rhombohedral Al₂PSb (space group No. 160)
functional: DFT-r2SCAN
high-frequency dielectric constant ε_∞ (r2SCAN): 8.89

monoclinic Cu₂In₂S₃Se (space group No. 5)
functional: DFT-r2SCAN
average volume per atom: 22.0 Å³/atom

HgZn2Te2Se (space group Cmc21)
functional: r²SCAN+rVV10
average volume per atom: 28.2 Å³/atom

orthorhombic AsBi₂Pd₃ (space group No. 36)
functional: DFT-r2SCAN
bulk modulus B: 104 GPa

magnesite (CMgO₃) (space group No. 167)
functional: the study of doping limits (r²SCAN+rVV10, against HSE06's band edges)
p-type doping limit above the VBM: 0.28 eV
E_CBM − E_pin for n-type doping: 1.79 eV

GeAs2Se4 (space group R-3m), interstitial Fe
functional: r²SCAN+rVV10, against HSE06's band edges
donor CTL below the CB minimum: 0.32 eV
acceptor transition level relative to the valence band maximum: 0.51 eV
deepest defect transition level, from the nearer of the VBM and CBM: 0.32 eV

(112̄0)-oriented trigonal CuLiPd surface (space group No. 156)
functional: DFT-r2SCAN
E_surf: 1.21 J m-2

PdCrSbO6 (space group P42nm)
functional: DFT-r2SCAN
heat of formation: -1.45 eV/atom

rhombohedral Re₄Ti₅Zn (space group No. 166)
functional: DFT-r2SCAN
⟨γ⟩_Wulff: 2.65 J m-2
particle flatness (Wulff model): 1.13
elongation of the crystal's equilibrium form: 1
ECS sphericity: 0.96
formation energy of a 5 nm nanoparticle: -0.100 eV/atom

monoclinic CrO₅V₂ (space group No. 15)
functional: DFT-HSE06
theoretical minimum direct energy gap: 1.17 eV

beta-BiNbO₄
functional: G₀W₀@r²SCAN (with r²SCAN's spin-orbit coupling added)
theoretical min. direct gap (G0W0, incl. SOC): 4.04 eV
theoretical difference between the direct and fundamental band gaps (G0W0+SOC): 0.00 eV

Cu2MoO4 (space group Fddd), N on O's site
functional: r²SCAN, against HSE06's band edges
deepest defect transition level, from the nearer of the VBM and CBM: 0.93 eV
acceptor transition level relative to the valence band maximum: 0.93 eV
defect capture barrier E_b (classical): 1.92 eV
acceptor PL peak energy: 1.36 eV